Computed values

formula, system, method, remark, segregation energy relative to a substitutional site in bulk Au (negative = favorable segregation) [eV]
Pb at the Σ7 (321)[-111] symmetric tilt grain boundary in fcc Au, "substituting for Au 0.6 Å from the boundary plane, one solute atom per 0.95 nm²", DFT-r2SCAN, this method missed its lab check, -0.41